First-principles data

Calculations on B2 CoAl in Pm-3m with r²SCAN yield a D(E) averaged from about 0.2 eV below to about 0.2 eV above EF of 0.346 states/eV per atom. Calculations on Nb2TaB2 in P4/mbm, no. 127 (+1.5% biaxial strain in the (001) plane) with revTPSS yield a computed VBM–CBM gap of 0.0 eV. With GGA-PBEsol, we obtain for TiSi2C2Sn in P3m1, no. 156 a lattice parameter along the a axis of 3.092 Å, a lattice parameter c of 10.26 Å, a mass per unit volume of 4.824 g/cm^3 and an average nearest-neighbor distance of 2.067 Å. With GFN1-xTB (tight binding), we obtain for Ge5Si7 in P3m1, no. 156 (-1% uniaxial strain along [1-100]) an atomic volume of 23 A^3/atom. With HSE, we obtain for a free-standing 2D crystal of hafnium triselenide (on the lattice of HfTe3) an EA of 4.3 eV. With PET-MAD-S 1.6 (machine-learned potential), we obtain for RbCsH2 in R-3m, no. 166 (remark: without LO-TO splitting) a top zone-centre optical mode of 717 cm-1. With GGA-PBE, we obtain for vanadium(IV) oxide in Pmc2_1, no. 26 (+3% biaxial strain in the (001) plane) (remark: not the ground state) a longest V–X distance (X = first-shell neighbor) of 2.078 Å and a strain perpendicular to the (001) plane of -3.825 %. Calculations on Nb2Hf3S10 in I4/mmm, no. 139 with SCAN yield an atomic volume of 19 A^3/atom. Calculations on MnCa2B2O6 in P2_1/c, no. 14 with r²SCAN yield a net magnetization of 0.0 μB per atom. Calculations on PtTi3Si4 in Pm, no. 6 with PET-OMat-S (machine-learned potential) (remark: without LO-TO splitting) yield a top zone-centre optical mode of 438 cm-1. Calculations on VOSe in Cmmm, no. 65 (-3.6% uniaxial strain along [100]) with GGA-PBEsol yield a longest Se–X distance (X = first-shell neighbor) of 2.525 Å and an average transverse strain of 1.089 %. With GGA-PBEsol, we obtain for a free-standing 2D crystal of silver(I) bromide (on the lattice of AgI) an average nearest-neighbor distance of 2.725 Å, a thickness between the outermost atoms of 3.319 Å and a ⟨dNN⟩ (Br site, 4-fold coordination) of 2.725 Å.